Calculated properties

Rb$_{4}$Ag$_{33}$Cl$_{2}$ [P$\bar{3}$]; r2SCAN+rVV10; surface energy weighted by Wulff facet area fractions: 0.36 J/m2; relative area of the most exposed facet family in the Wulff construction: 71 %; flatness of the equilibrium crystal shape: 4.47; elongation of the equilibrium crystal shape: 1; ECS sphericity: 0.63; energy of formation of a 5 nm nanocrystal: -0.100 eV per atom
Ba2NiPtO6 [P21/m]; r2SCAN+U; surface energy weighted by Wulff facet area fractions: 0.78 J/m2; relative area of the most exposed facet family in the Wulff construction: 48 %; flatness of the equilibrium crystal shape: 1.01; elongation of the equilibrium crystal shape: 2.79; ECS sphericity: 0.81; energy of formation of a 5 nm nanocrystal: -1.741 eV per atom
Na$_{2}$MgSnSe$_{4}$ [I$\bar{4}$2m]; GGA-PBEsol; surface energy weighted by Wulff facet area fractions: 0.26 J/m2; relative area of the most exposed facet family in the Wulff construction: 42 %; flatness of the equilibrium crystal shape: 1; elongation of the equilibrium crystal shape: 2.62; ECS sphericity: 0.84; energy of formation of a 5 nm nanocrystal: -0.816 eV per atom
LiYb$_{2}$YSeS$_{3}$ [Pnma]; r²SCAN; surface energy weighted by Wulff facet area fractions: 0.55 J/m2; relative area of the most exposed facet family in the Wulff construction: 68 %; flatness of the equilibrium crystal shape: 1; elongation of the equilibrium crystal shape: 1.05; ECS sphericity: 0.81; energy of formation of a 5 nm nanocrystal: -2.126 eV per atom
CsSc$_{21}$As$_{18}$Te$_{6}$ [P$\bar{3}$1m]; r2SCAN+rVV10; surface energy weighted by Wulff facet area fractions: 0.43 J/m2; relative area of the most exposed facet family in the Wulff construction: 60 %; flatness of the equilibrium crystal shape: 3.65; elongation of the equilibrium crystal shape: 1; ECS sphericity: 0.67; energy of formation of a 5 nm nanocrystal: -1.407 eV per atom
Nb4N5 [I4/m]; r²SCAN; surface energy weighted by Wulff facet area fractions: 1.41 J/m2; relative area of the most exposed facet family in the Wulff construction: 61 %; flatness of the equilibrium crystal shape: 1.04; elongation of the equilibrium crystal shape: 1; ECS sphericity: 0.83; energy of formation of a 5 nm nanocrystal: -1.089 eV per atom
Ti9Si12Se2S [F222]; r²SCAN; surface energy weighted by Wulff facet area fractions: 0.59 J/m2; relative area of the most exposed facet family in the Wulff construction: 73 %; flatness of the equilibrium crystal shape: 5.55; elongation of the equilibrium crystal shape: 1.02; ECS sphericity: 0.59; energy of formation of a 5 nm nanocrystal: -0.645 eV per atom
Cu$_{15}$Sn$_{16}$I [R$\bar{3}$m]; r2SCAN+rVV10; surface energy weighted by Wulff facet area fractions: 0.62 J/m2; relative area of the most exposed facet family in the Wulff construction: 59 %; flatness of the equilibrium crystal shape: 2.58; elongation of the equilibrium crystal shape: 1; energy of formation of a 5 nm nanocrystal: 0.113 eV per atom
rock salt yttrium nitride [Fm$\bar{3}$m]; r²SCAN; surface energy weighted by Wulff facet area fractions: 1.13 J/m2; relative area of the most exposed facet family in the Wulff construction: 100 %; flatness of the equilibrium crystal shape: 1; elongation of the equilibrium crystal shape: 1; ECS sphericity: 0.81; energy of formation of a 5 nm nanocrystal: -1.805 eV per atom
Zn$_{2}$In$_{2}$N$_{3}$ [P$\bar{3}$m1]; r²SCAN; surface energy weighted by Wulff facet area fractions: 0.81 J/m2; relative area of the most exposed facet family in the Wulff construction: 44 %; flatness of the equilibrium crystal shape: 1.32; elongation of the equilibrium crystal shape: 1; ECS sphericity: 0.85; energy of formation of a 5 nm nanocrystal: 0.098 eV per atom
trigonal NaSc28As24Te8 [P-3m1, no. 164]; r2SCAN+rVV10; surface energy weighted by Wulff facet area fractions: 0.45 J/m2; relative area of the most exposed facet family in the Wulff construction: 61 %; flatness of the equilibrium crystal shape: 3.81; elongation of the equilibrium crystal shape: 1; ECS sphericity: 0.66; energy of formation of a 5 nm nanocrystal: -1.392 eV per atom
MgAs$_{2}$O$_{5}$ [P$\bar{1}$]; r²SCAN; surface energy weighted by Wulff facet area fractions: 0.57 J/m2; relative area of the most exposed facet family in the Wulff construction: 24 %; flatness of the equilibrium crystal shape: 1.01; elongation of the equilibrium crystal shape: 1.88; ECS sphericity: 0.85; energy of formation of a 5 nm nanocrystal: -1.689 eV per atom